Simulation summary

PbCdSSe (space group R3m, No. 160) by DFT-PBEsol -> crystallographic density Dx 7.487 g/cm3, ⟨dNN⟩ 2.815 angstrom, lattice parameter along the a axis 4.075 angstrom, c-axis lattice parameter 19.92 angstrom, mean distance d_avg of the 6 nearest atoms from the Cd site 2.784 angstrom
BaSrTi₂O₆ (space group Fm3̄m, No. 225) by DFT-PBEsol -> formation energy -3.24 eV atom⁻¹
PbSi7C4 (space group P3m1) by DFT (LDA) (remark: doubtful: it includes the strain energy of another functional's geometry) -> formation energy 0.14 eV atom⁻¹
Ba₃Ti₂SnO₉ (space group Cmmm, No. 65), +2.4% axial strain in the [100] direction by DFT (r2SCAN) -> electron effective mass m* 2.09 m_e
NbCoTe2, sheet, +1% biaxial strain in its plane by DFT-PBEsol -> vacuum work function 4.48 eV
Pt₃CoSi₄ (space group P2₁/m, No. 11), biaxial ε∥ = +1%, (010) plane by PET-OMAD-S (machine-learned potential) -> volume 14.1 Å³/atom
AlBNP (space group Pmm2) by PBE+D3(BJ) -> N(E) within ~0.2 eV of EF 0.145 states/eV per atom
IrCu₃ (space group Cmmm, No. 65) by AM05 -> N(E) within ~0.2 eV of EF 0.558 states/eV per atom, mean magnitude of the group velocity on the Fermi surface 5.071 10⁵ m/s
CuCoAl₂ (space group I4/mmm, No. 139) by MS2 -> volume 12.0 Å³/atom
Sr2HfZrO6 (space group P4/mbm), -2.4% biaxial strain in the (001) plane by PET-OMAD-S (machine-learned potential) -> volume 13.1 Å³/atom
LaPbAlNbO₆ (space group F4̄3m, No. 216), -4.5% equibiaxial strain in (001), other strain components zero by PET-MAD-S 1.6 (machine-learned potential) -> strain energy 75.96 meV/atom, mean biaxial stress (tension positive) -25.48 GPa
Pt₂NiGe₂ (space group Amm2, No. 38), +1% axial strain in the [100] direction by MACE-MPA-0 (machine-learned potential) -> strain energy 0.653 meV/atom, axial stress under uniaxial loading (tensile positive) 1.341 GPa
Al₂SeS (space group P6̄m2, No. 187), biaxial ε∥ = -0.8%, (0001) plane by r2SCAN+D4 -> strain energy 1.216 meV/atom, mean biaxial stress (tension positive) -1.113 GPa
Cs2PbCdCl6 (space group P4/mmm), +1% biaxial strain in the (001) plane by PET-MAD-S 1.6+D3(BJ) (machine-learned potential) -> volume 32.9 Å³/atom
Co₃PtPdNi (space group Pmm2, No. 25) by revPBE -> N(E) within ~0.2 eV of EF 1.156 states/eV per atom, spin polarization near EF -72.60 %, maximum atom-resolved spin moment 1.919 μ_B
MoOS (space group P4/nmm, No. 129) by DFT (LDA) -> formation energy -1.12 eV atom⁻¹